Calculated properties

crystal; space group; system; method; remark; ⁹¹Zr quadrupole coupling constant CQ [MHz]; asymmetry parameter of the electric-field-gradient (EFG) tensor
monoclinic HfO2; P21/c; Nb on Hf's site next to Zr on Hf's site, charge -1, spin 1, about C1 symmetry, nucleus: Zr with 7 O at 1.99 to 2.28 Å, part of the defect, 3.92 Å from the atom with the most spin; HSE06 hybrid DFT; not checked against measurements; -30.6; 0.48